First-principles data

Within PET-OMat-S (machine-learned potential), CuIn4 (No. 88) (remark: without LO-TO splitting) is found to have a highest optical phonon frequency at Γ of 150 1/cm.
HgSnBi2 (No. 59) was studied in MACE-MPA-0 (machine-learned potential) (remark: without LO-TO splitting), where its highest optical phonon frequency at Γ equals 101 1/cm.
Pt3PdFe4 (No. 99) was studied in PET-OMat-S (machine-learned potential) (remark: without LO-TO splitting), where its highest optical phonon frequency at Γ equals 253 1/cm.
Within GGA-PBEsol, C4H12Cl2CoN20 (P4nc) (remark: without LO-TO splitting) is found to have a highest optical phonon frequency at Γ of 3439 1/cm.
ordered LiIn0.5Ga0.5S0.5Se1.5 (No. 1) was studied in PET-OMat-S (machine-learned potential) (remark: without LO-TO splitting), where its highest optical phonon frequency at Γ equals 353 1/cm.
RuPdSb (F-43m) was studied in GGA-PBEsol (remark: without LO-TO splitting), where its highest optical phonon frequency at Γ equals 230 1/cm.
Within MACE-MPA-0 (machine-learned potential), Hf4GaC3 (No. 194) (remark: without LO-TO splitting) is found to have a highest optical phonon frequency at Γ of 630 1/cm.
Within DFT-LDA, La2N3 (No. 164) (remark: without LO-TO splitting) is found to have a highest optical phonon frequency at Γ of 386 1/cm.
Within PET-OMat-S (machine-learned potential), ZrNi3Ge2 (No. 194) (remark: without LO-TO splitting) is found to have a highest optical phonon frequency at Γ of 299 1/cm.
Ca2OPo (No. 129) was studied in PET-MAD-S 1.6 (machine-learned potential) (remark: without LO-TO splitting), where its highest optical phonon frequency at Γ equals 411 1/cm.
Within MACE-MPA-0 (machine-learned potential), TaWMoN3 (No. 146) (remark: without LO-TO splitting) is found to have a highest optical phonon frequency at Γ of 579 1/cm.
ordered Cd0.2Hg0.8Se0.2Te0.8 (No. 44) was studied in PET-OMAD-S (machine-learned potential) (remark: without LO-TO splitting), where its highest optical phonon frequency at Γ equals 153 1/cm.
A free-standing 2D crystal of MgCl2 (ε_biax = +1% in plane) was studied in GGA-PBEsol (remark: without LO-TO splitting), where its highest optical phonon frequency at Γ equals 387 1/cm.
Ti2TaMn3 (No. 123) was studied in MACE-MPA-0 (machine-learned potential) (remark: without LO-TO splitting), where its highest optical phonon frequency at Γ equals 284 1/cm.
Within PET-OMat-S (machine-learned potential), K4PtP2 (No. 166) (remark: without LO-TO splitting) is found to have a highest optical phonon frequency at Γ of 387 1/cm.
Within PET-OMat-S (machine-learned potential), IrCo (Pm-3m) (remark: not the ground state; without LO-TO splitting) is found to have a highest optical phonon frequency at Γ of 206 1/cm.
Within PET-OMat-S (machine-learned potential), Ni2Si (No. 225) (keeping the Pd2Si lattice) (remark: without LO-TO splitting) is found to have a highest optical phonon frequency at Γ of 248 1/cm.
Within MACE-MPA-0 (machine-learned potential), NbNi7 (No. 225) (remark: without LO-TO splitting) is found to have a highest optical phonon frequency at Γ of 258 1/cm.
Within PET-MAD-S 1.6 (machine-learned potential), Bi2SbAsS6Se2 (No. 1) (remark: without LO-TO splitting) is found to have a highest optical phonon frequency at Γ of 419 1/cm.
HfSnS3Se (No. 6) was studied in vdW-DF2 (remark: doubtful: this method may have relaxed the cell to another structure than the given one; without LO-TO splitting), where its highest optical phonon frequency at Γ equals 308 1/cm.
Within rVV10, Pd3V2S8 (P-3m1) (remark: without LO-TO splitting) is found to have a highest optical phonon frequency at Γ of 550 1/cm.
Mg4La2PtAg (No. 38) was studied in PET-OMAD-S (machine-learned potential) (remark: without LO-TO splitting), where its highest optical phonon frequency at Γ equals 252 1/cm.
Within MACE-MPA-0+D3(BJ) (machine-learned potential), InGa3B4Se8 (P3m1) (remark: without LO-TO splitting) is found to have a highest optical phonon frequency at Γ of 661 1/cm.
TiSn2S4Se2 (No. 8) was studied in PET-MAD-S 1.6+D3(BJ) (machine-learned potential) (remark: without LO-TO splitting), where its highest optical phonon frequency at Γ equals 354 1/cm.
Within GGA-PBEsol, ordered PbS0.6Se0.4 (No. 71) (remark: without LO-TO splitting) is found to have a highest optical phonon frequency at Γ of 213 1/cm.
Within GGA-PBEsol, LuSc2ZnN (No. 123) (remark: without LO-TO splitting) is found to have a highest optical phonon frequency at Γ of 462 1/cm.
MgHg2Zn3Te6 (P3m1) was studied in SevenNet-l3i5 (machine-learned potential) (remark: without LO-TO splitting), where its highest optical phonon frequency at Γ equals 239 1/cm.
MnRh2In (No. 123) (+2% (001) biaxial strain) was studied in SevenNet-0 (machine-learned potential) (remark: without LO-TO splitting), where its highest optical phonon frequency at Γ equals 208 1/cm.
Within PET-OMat-S (machine-learned potential), V5MoSi2 (P-4m2) (remark: without LO-TO splitting) is found to have a highest optical phonon frequency at Γ of 348 1/cm.
Within GGA-PBEsol, ZrNiAgSi2 (No. 119) (remark: without LO-TO splitting) is found to have a highest optical phonon frequency at Γ of 527 1/cm.
Within PET-OMat-S (machine-learned potential), AgInCdSiSe4 (No. 82) (remark: without LO-TO splitting) is found to have a highest optical phonon frequency at Γ of 208 1/cm.
SrMnGa (No. 129) was studied in SevenNet-0 (machine-learned potential) (remark: without LO-TO splitting), where its highest optical phonon frequency at Γ equals 187 1/cm.